Calculated properties

| crystal | case | method | remark | average ICOHP of the H-Ni bonds for added H coordinated to 4 Ni [eV] | ⟨ICOBI⟩(H–Ni), added H, CN_Ni = 4 |
|---|---|---|---|---|---|
| initially unpassivated nickel (100) surface with hydrogen adsorbed to an areal density of 8.3 atoms/nm² | 0.96 nm² cell | r2SCAN+rVV10 | from a provisional projection | -1.15 | 0.16 |